compound  symmetry  case  method  κ_lat (a axis) [W m-1 K-1]  lattice thermal conductivity along [010] [W m-1 K-1]  LTC along the c-axis [W m-1 K-1]
calcium oxide CaO2  No. 15  evaluated at temperature T = 300 K  r2SCAN  11  11  10